We ran DFT (r2SCAN) on TaPd12Al3 [No. 123] and found that its formation energy is -0.61 eV per atom.

We ran r²SCAN+rVV10 on Pb3Te4 [R-3m] and found that its volume is 33.9 Å³ per atom.

When Nb2O5 [No. 14] is calculated with DFT (r2SCAN), the mean surface energy of the equilibrium shape is 0.72 J/m², the share of the equilibrium shape on its main form of face is 56 %, the flatness of the equilibrium shape is 1.01, the elongation of the equilibrium shape is 1.36, the sphericity of the equilibrium shape is 0.85 and the formation energy of a 5 nm particle is -2.774 eV per atom.

When Ti3C2N [No. 164] is calculated with DFT (r2SCAN), the volume is 10.0 Å³ per atom.